Calculated properties

Calculations on Sc6YGaO12 (space group R-3) with MACE-MPA-0 (machine-learned potential) yield a formation energy of -3.46 eV per atom. With N12, we obtain for GaAl2N2P (space group P2_1, No. 4) a formation energy of -0.69 eV per atom. Calculations on YPt2Al3 (space group P6/mmm) with vdW-DF3-opt2 yield a lowest optical phonon at the zone centre (negative if imaginary) of 99.21 cm⁻¹. Calculations on MgCdZnTe3 (space group P1, No. 1) with AM05 yield a mean electron effective mass of 0.12 electron masses. With HSE06, we obtain for YGa2AlN4 (space group Pmm2, No. 25) (at the lattice parameters of ScGa2AlN4) a calculated smallest direct gap of 3.758 eV. Calculations on Co2CrSe4 (space group P-42m) with rVV10+SOC yield a density of states within about 0.2 eV of the Fermi level of 0.793 states/eV per atom, a largest spin moment on one atom of 0.867 μB and a largest orbital moment on one atom, in size of 0.050 μB. Calculations on LiCdPO4 (space group I-4, No. 82) with r2SCAN0 yield a calculated smallest direct gap of 6.838 eV. With revPBE0, we obtain for CsK2Rb2F5 (space group C2/m, No. 12) ([001] axis strained by -3%, remaining dimensions unchanged) a calculated smallest direct gap of 8.928 eV.